Computed values

one F atom replacing one O atom in amorphous In-Ga-Zn oxide (In:Ga:Zn atomic ratio 4:2:3) by DD-PBE0 (remark: a learned potential made the glass; not checked against measurements; some of the neutral vacancies are shallow in r2SCAN, and may ionise in a larger cell) → standard deviation over sites of the Fermi level, counted upwards from the conduction band minimum, at which the ion takes two electrons and parts into a neutral O vacancy and a distant ion (charge +1) 0.15 eV
monoclinic ZrO2 (#14), oxygen-site vacancy adjacent to a gallium-for-zirconium substitution (VO–GaZr), charge -2, spin 1/2, on the O site with 3 Zr at a mean 2.09 Å, about C1 symmetry, nucleus: Zr with 7 O at 2.05 to 2.28 Å, 3.38 Å from the atom with the most spin by DD-PBE0 on HSE06 geometries (remark: not checked against measurements) → C_Q(⁹¹Zr) -23.9 MHz